DFT results

## C18H18N8NiO2 [P-1]
r2SCAN+rVV10 shifted to the HSE06 gap results
refractive index at long wavelengths: 1.72
electronic permittivity: 2.97
refractive index at 589 nm: 1.75
birefringence at long wavelengths: 0.124
birefringence at 589 nm: 0.131
Abbe number: 34